Computed values

short-circuited capacitor of tetragonal P4mm KNbO3(001) with Ru-terminated RuAl(001) electrodes, single-domain KO-terminated slab, 17 cation layers thick, CsCl-type RuAl constrained to the slab's in-plane lattice, abrupt contacts
functional: r2SCAN+rVV10
remark: not checked against measurements; the electrode is strained by up to 5.8%; sensitive to the k-mesh; carriers spilled into the film in r2SCAN+rVV10, so barriers and fields reflect a pinned band edge, not the interface
through-thickness electric field in the film (positive along P, negative against it): -1.4 MV/cm

CoCp2 adsorbed on TiN(111), with a full layer of NH in the places of the next N, molecularly adsorbed at 1.08 per nm²
functional: r2SCAN+rVV10
remark: an idealized termination
sum of the net atomic Bader charges over the adsorbate: 0.00 e
Δφ upon adsorption: 0.00 eV
adsorbate magnetic moment, Hirshfeld spin analysis, magnitude: 1.00 μ_B

polar orthorhombic (Pca21) ZrO2 with Sr on 3.12% of the cation sites and compensating vacancies on 1.56% of the O sites, clamped to the polar phase's (001) plane at -2% biaxial strain, in its own lowest orientation, one quasi-random Zr31SrO63 cell
functional: HSE06 on r2SCAN+rVV10 geometries
remark: not checked against measurements
ΔE_HOMO relative to the polar Pca2_1 film, aligned at the anions: -0.04 eV
CBM position referenced to the CBM of the polar Pca21 film, using anion alignment: -0.07 eV

quartz (SiO2) (space group P3221, trigonal), nitrogen–nitrogen complex (N_O–N_O), charge -1, spin 1/2, about C1 symmetry, nucleus: O with 2 Si at 1.60 to 1.63 Å, 2.68 Å from the atom with the most spin
functional: HSE06
remark: HSE06, which gave the structure, may spread the hole too far
integrated p spin density inside the atomic PAW sphere: 0.017 electrons

an extra H atom in amorphous Mo2C, in one cell, at the most stable site, with nearby atoms Mo 1.81, Mo 1.88, Mo 2.00 Å away
functional: r2SCAN
remark: a learned potential made the glass
H vib. freq. (lowest of 3, fixed host): 627 cm⁻¹
intermediate of the three vibrational eigenfrequencies of the H atom in a static host: 1174 cm⁻¹
hydrogen vibrational wavenumber in the fixed host (highest of three modes): 1565 cm⁻¹

gaseous WH3⁻, quintet, anion of: tungsten trihydride
functional: ωB97X-D3(BJ)
harmonic frequency 1 of 6 (lowest to highest): 313 cm⁻¹
harmonic frequency 2 of 6 (lowest to highest): 349 cm⁻¹
harmonic frequency 3 of 6 (lowest to highest): 578 cm⁻¹
harmonic frequency 4 of 6 (lowest to highest): 1431 cm⁻¹
harmonic frequency 5 of 6 (lowest to highest): 1615 cm⁻¹
harmonic frequency 6 of 6 (lowest to highest): 1706 cm⁻¹

amorphous Ta2O5 with 4.7 OH per nm², reaction [C5H7O2]* + Ru(EtCp)2 → EtCp* + [C5H7O2]Ru(EtCp)* (Ru(EtCp)2 = bis(ethylcyclopentadienyl)ruthenium) at a full inhibitor layer of acetylacetone (enol) (bound by Hacac + OH* → C5H7O2* + H2O; 3.1 per nm²), less one molecule per cell,, 1.27 nm² cell, gas at 10 Pa
functional: transition-state theory on rev-vdW-DF2//r2SCAN+rVV10
remark: not checked against measurements; a lower path may exist; from a constrained structure, not a true saddle; one patch of a glass that a learned potential made; the constraint may raise the top; the slab has a lower form; with estimated vibrations
log10(k/s⁻¹) from the adsorbed state at 250 °C: -29.4

Mo/Ta(2 ML)/Mo(110) with the overlayer pseudomorphic, single adatom
functional: RPBE
remark: not checked against measurements; the added element's arrangement is assumed
lowest-barrier direction's hop activation energy: 0.479 eV